{"formula": "dried non-crystalline SiO2 with strained, surface-exposed Si and free OH at an areal density of 1.4 nm⁻²", "case": "F atom (bonded to Si of the surface) of reacted WF6 (split into F5W (on O) and F (on Si)), at a coverage of 0.69/nm²", "xc": "r2SCAN on r2SCAN+rVV10 geometries", "remark": "one small patch, and a learned potential made the glass; the surface is metastable, as it has a lower form; other products may be lower", "net Bader charge of the fluorine atom in the ground state [e]": -0.83, "q_Bader(F) with the core hole (hole charge included) [e]": 0.01, "gain in QTAIM electron population of the adsorbate due to the core hole (exaggerates the charge transfer)": 0.14}
{"formula": "hydroxylated monoclinic HfO2(-111) surface (2.3 terminal OH/nm², 2.3 bridging OH/nm²)", "case": "F atom (bonded to Mo, and to Hf of the surface; one of 3 alike) of intact adsorbed MoF6, at a coverage of 0.76/nm²", "xc": "r2SCAN on r2SCAN+rVV10 geometries", "remark": "partly dissociated, with a bond stretched by over 18%", "net Bader charge of the fluorine atom in the ground state [e]": -0.68, "q_Bader(F) with the core hole (hole charge included) [e]": 0.00, "gain in QTAIM electron population of the adsorbate due to the core hole (exaggerates the charge transfer)": 0.29, "difference between the highest and lowest initial-state F 1s shifts of like atoms [eV]": 0.33}
{"formula": "clean Ru(0001) surface", "case": "F atom (bonded to 3 Ru of the surface; one of 3 alike) of reacted SF6 (split into F3S (on Ru) and 3 × F (on Ru)), at a coverage of 0.99/nm²", "xc": "r2SCAN on r2SCAN+rVV10 geometries", "remark": "other products may be lower", "net Bader charge of the fluorine atom in the ground state [e]": -0.66, "q_Bader(F) with the core hole (hole charge included) [e]": -0.05, "gain in QTAIM electron population of the adsorbate due to the core hole (exaggerates the charge transfer)": 0.47}
{"formula": "(110) surface of molybdenum with a 2×1 superstructure of oxygen in threefold hollows at half-monolayer coverage", "case": "F atom (in F3S; bonded to S; F-S 1.55 Å; one of 2 alike) of reacted SF6 (split into F3S (on O) and 3 × F (on Mo)), at a coverage of 0.89/nm²", "xc": "r2SCAN on r2SCAN+rVV10 geometries", "remark": "other products may be lower", "net Bader charge of the fluorine atom in the ground state [e]": -0.66, "q_Bader(F) with the core hole (hole charge included) [e]": 0.00, "gain in QTAIM electron population of the adsorbate due to the core hole (exaggerates the charge transfer)": 0.81, "difference between the highest and lowest initial-state F 1s shifts of like atoms [eV]": 0.05}
{"formula": "Al2O3 (amorphous, 7.2 surface OH per nm²)", "case": "F atom (in F2S; bonded to S; one of 2 alike) of reacted SF4 (split into F2OS (with O from the slab, with no bond to the surface), HF (with H from the slab, with no bond to the surface) and F (on Al)), at a coverage of 0.90/nm²", "xc": "r2SCAN on r2SCAN+rVV10 geometries", "remark": "one small patch, and a learned potential made the glass; the surface is metastable, as it has a lower form; other products may be lower", "net Bader charge of the fluorine atom in the ground state [e]": -0.68, "q_Bader(F) with the core hole (hole charge included) [e]": 0.04, "gain in QTAIM electron population of the adsorbate due to the core hole (exaggerates the charge transfer)": 0.22}
{"formula": "TaN", "sg": "P-62m", "case": "F trapped at a vacancy of N, F next to 5 Ta", "xc": "DFT (r2SCAN)", "F Bader charge [e]": -0.87, "V_Bader(F) [Å3]": 8.6}
{"formula": "(2×2)-O_fcc/Ir(111) at θ_O = 0.25", "case": "F atom (bonded to N; one of 3 alike) of intact adsorbed NF3, at a coverage of 0.98/nm²", "xc": "r2SCAN on r2SCAN+rVV10 geometries", "remark": "at best metastable, as a reacted form is lower", "net Bader charge of the fluorine atom in the ground state [e]": -0.27, "q_Bader(F) with the core hole (hole charge included) [e]": 0.14, "gain in QTAIM electron population of the adsorbate due to the core hole (exaggerates the charge transfer)": 0.76}
{"formula": "clean TiN(100)", "case": "F atom (bonded to Si, and to Ti of the surface; one of 4 alike) of intact adsorbed SiF4, at a coverage of 0.86/nm²", "xc": "r2SCAN on r2SCAN+rVV10 geometries", "net Bader charge of the fluorine atom in the ground state [e]": -0.84, "q_Bader(F) with the core hole (hole charge included) [e]": -0.09, "gain in QTAIM electron population of the adsorbate due to the core hole (exaggerates the charge transfer)": 0.40}
{"formula": "Si(100)-(2×1), with one H on each dimer atom", "case": "F atom (bonded to Si of the surface) of reacted hexafluorobutadiene (split into C4F5 (on Si) and F (on Si)), coverage 0.85 per nm²", "xc": "r2SCAN on r2SCAN+rVV10 geometries", "remark": "other products may be lower", "net Bader charge of the fluorine atom in the ground state [e]": -0.86, "q_Bader(F) with the core hole (hole charge included) [e]": -0.06, "gain in QTAIM electron population of the adsorbate due to the core hole (exaggerates the charge transfer)": 0.18}
{"formula": "AlN(0001), with three F for every four top Al atoms", "case": "surface F atom (bonded to Al, and to Hf of the adsorbate; 0.2 Å below the adsorbate-free surface's top heavy atom; one of 2 alike) beside intact adsorbed HfCl4, coverage 1.00 per nm²", "xc": "r2SCAN on r2SCAN+rVV10 geometries", "remark": "the slab has an unscreened polarization field; a bond of the surface opens", "net Bader charge of the fluorine atom in the ground state [e]": -0.84, "q_Bader(F) with the core hole (hole charge included) [e]": -0.06, "difference between the highest and lowest initial-state F 1s shifts of like atoms [eV]": 0.05}
{"formula": "Ru(0001)/a-SiO2/Ru(0001) (+1.1 O/nm²)", "case": "added F atom (bonded to 1 Si at 1.61 Å and 1 Ru at 2.42 Å with an angle of 113°; 2.4 Å into the amorphous SiO2 from the electrode's outer plane) at F on O's site (2.4 Å into the amorphous SiO2 from the electrode's outer plane) in a stack", "xc": "DFT (r2SCAN)", "remark": "one small model of the interface", "ground-state net Bader charge on the fluorine atom [e]": -0.88, "on-site electron population difference, core-hole state minus ground state, in bands within ~1 eV of EF": 0.00}
{"formula": "clean Cu(111) surface", "case": "F atom (bonded to C) of intact adsorbed CF, at a coverage of 1.14/nm²", "xc": "r2SCAN on r2SCAN+rVV10 geometries", "net Bader charge of the fluorine atom in the ground state [e]": -0.65, "q_Bader(F) with the core hole (hole charge included) [e]": 0.00, "gain in QTAIM electron population of the adsorbate due to the core hole (exaggerates the charge transfer)": 0.86}
{"formula": "4H-SiC", "sg": "P63mc", "case": "Cl on C's site next to interstitial F, 4H polytype, charge 0, on the C site with 4 Si at 1.88 to 1.90 Å, atom: F with 3 Si at 1.75 to 2.11 Å and 1 Cl at 2.19 Å, part of the defect", "xc": "DFT (r2SCAN)", "net Bader charge on F in the ground state [e]": -0.94}
{"formula": "clean Si-Co-Si trilayer-terminated CoSi2(111)", "case": "F atom (in CF; bonded to C) of reacted CF2 (split into CF (on Co and Si) and F (on Si)), at a coverage of 0.91/nm²", "xc": "r2SCAN on r2SCAN+rVV10 geometries", "remark": "other products may be lower", "net Bader charge of the fluorine atom in the ground state [e]": -0.67, "q_Bader(F) with the core hole (hole charge included) [e]": -0.01, "gain in QTAIM electron population of the adsorbate due to the core hole (exaggerates the charge transfer)": 0.62}
{"formula": "bare, unpassivated (-111) surface of the monoclinic polymorph of ZrO2", "case": "F atom (in C4F4; bonded to C, and to Zr of the surface) of reacted hexafluorobutadiene (split into C4F4 (on O and Zr) and 2 × F (on Zr)), at a coverage of 0.75/nm²", "xc": "r2SCAN on r2SCAN+rVV10 geometries", "remark": "other products may be lower", "net Bader charge of the fluorine atom in the ground state [e]": -0.64, "q_Bader(F) with the core hole (hole charge included) [e]": 0.04, "gain in QTAIM electron population of the adsorbate due to the core hole (exaggerates the charge transfer)": 0.27}
{"formula": "intermetallic Al3Sc", "sg": "#221", "case": "F trapped at a vacancy of Al, F coordinated by 1 Al and 2 Sc", "xc": "DFT (r2SCAN)", "F Bader charge [e]": -0.97, "V_Bader(F) [Å3]": 12.0}